compound & space group & functional & magnetization M [μ_B/atom] \\
\hline
K3AuTe & Cmcm & r2SCAN & 0.00 \\
Fe$_5$Ni$_7$ & C2/m, No. 12 & r2SCAN & 1.60 \\